{"formula": "Al(111) deposited on Ti₃AlN(111)", "xc": "r²SCAN+rVV10", "separation work [J/m^2]": 3.37, "d_min (film–substrate) [Å]": 2.61, "contact potential difference [eV]": -0.532}
{"formula": "MgAu(110) deposited on Sn(100)", "xc": "r²SCAN+rVV10", "separation work [J/m^2]": 1.31, "d_min (film–substrate) [Å]": 2.76, "contact potential difference [eV]": -0.0291}
{"formula": "Sn(110) deposited on CoGe(100), fit 4", "xc": "r²SCAN+rVV10", "separation work [J/m^2]": 1.95, "d_min (film–substrate) [Å]": 2.49, "contact potential difference [eV]": -0.140}
{"formula": "P4mm BaTiO3(110) on R3c BiFeO3(11-20)", "xc": "r²SCAN+rVV10", "separation work [J/m^2]": 2.63, "d_min (film–substrate) [Å]": 1.93, "interface dipole barrier [eV]": -0.835}
{"formula": "Ge₂Sb₂Te₅(0001) deposited on CaMg₂N₂(0001)", "xc": "r²SCAN+rVV10", "separation work [J/m^2]": 0.500, "d_min (film–substrate) [Å]": 3.03, "interface dipole barrier [eV]": 0.816}
{"formula": "InP(110) deposited on Lu₂O₃(110)", "xc": "r²SCAN+rVV10", "separation work [J/m^2]": 0.744, "d_min (film–substrate) [Å]": 2.20, "interface dipole barrier [eV]": 1.48}
{"formula": "BaSnO₃(100) deposited on cubic CdSe(110)", "xc": "r²SCAN+rVV10", "separation work [J/m^2]": 1.00, "d_min (film–substrate) [Å]": 2.28, "interface dipole barrier [eV]": -1.10}
{"formula": "Fm-3m Co(100) on Pa-3 SrN2O6(100), fit 2", "xc": "r²SCAN+rVV10", "remark": "this method failed a lab check: work of separation", "separation work [J/m^2]": 0.992}
{"formula": "SiC₂N₄(110) deposited on SnO₂(110)", "xc": "r²SCAN+rVV10", "separation work [J/m^2]": 1.27, "d_min (film–substrate) [Å]": 1.65, "interface dipole barrier [eV]": -0.286}
{"formula": "GaAs(110) deposited on InP(110)", "xc": "r²SCAN+rVV10", "separation work [J/m^2]": 1.69, "d_min (film–substrate) [Å]": 2.37, "interface dipole barrier [eV]": 0.0699}
{"formula": "P63/mmc Mg(0001) on Fd-3m YPt2(111)", "xc": "r²SCAN+rVV10", "separation work [J/m^2]": 3.04, "d_min (film–substrate) [Å]": 2.67, "contact potential difference [eV]": -1.08}
{"formula": "Im-3m Na(110) on C2/m Al2O3(100)", "xc": "r²SCAN+rVV10", "remark": "this method failed a lab check: work of separation", "separation work [J/m^2]": 0.291}
{"formula": "CrB(021) deposited on Pt₃Si(11-1)", "xc": "r²SCAN+rVV10", "separation work [J/m^2]": 5.25, "d_min (film–substrate) [Å]": 2.41, "contact potential difference [eV]": -0.613}
{"formula": "Mo₅Si₃(101) deposited on Sr₃SiO₅(110)", "xc": "r²SCAN+rVV10", "remark": "this method failed a lab check: work of separation", "separation work [J/m^2]": 1.57}
{"formula": "Nb(110) deposited on BaZnF₄(010)", "xc": "r²SCAN+rVV10", "remark": "this method failed a lab check: work of separation", "separation work [J/m^2]": 0.640}
{"formula": "RbLaO₂(10-14) deposited on CuGaSe₂(110)", "xc": "r²SCAN+rVV10", "separation work [J/m^2]": 0.656, "d_min (film–substrate) [Å]": 1.81, "interface dipole barrier [eV]": -2.21}
{"formula": "PdTe(10-10) deposited on polar orthorhombic ZrO₂(110)", "xc": "r²SCAN+rVV10", "remark": "this method failed a lab check: work of separation", "separation work [J/m^2]": 0.580}
{"formula": "CoPt(001) deposited on SnS₂(0001)", "xc": "r²SCAN+rVV10", "remark": "this method failed a lab check: work of separation", "separation work [J/m^2]": 2.49}
{"formula": "Lu₂Ti₂O₇(100) deposited on Zr₃GeO₈(001)", "xc": "r²SCAN+rVV10", "separation work [J/m^2]": 2.09, "d_min (film–substrate) [Å]": 1.98, "interface dipole barrier [eV]": -0.276}
{"formula": "Pnnm RuSb2(010) on P-3m1 ZrSe2(0001)", "xc": "r²SCAN+rVV10", "separation work [J/m^2]": 0.202, "d_min (film–substrate) [Å]": 2.71, "interface dipole barrier [eV]": -0.398}
{"formula": "I-42d AgGaS2(101) on F-43m InP(110), fit 2", "xc": "r²SCAN+rVV10", "separation work [J/m^2]": 0.936, "d_min (film–substrate) [Å]": 2.36, "interface dipole barrier [eV]": 0.344}
{"formula": "Cr₃C(011) deposited on NdHg(110)", "xc": "r²SCAN+rVV10", "separation work [J/m^2]": 3.19, "d_min (film–substrate) [Å]": 2.75, "contact potential difference [eV]": 1.27}
{"formula": "Ag(100) deposited on IrSi(011)", "xc": "r²SCAN+rVV10", "separation work [J/m^2]": 2.30, "d_min (film–substrate) [Å]": 2.46, "contact potential difference [eV]": -0.644}
{"formula": "Cmcm NiB(110) on P63mc MoN(10-11), fit 3", "xc": "r²SCAN+rVV10", "separation work [J/m^2]": 3.91, "d_min (film–substrate) [Å]": 2.01, "contact potential difference [eV]": 0.607}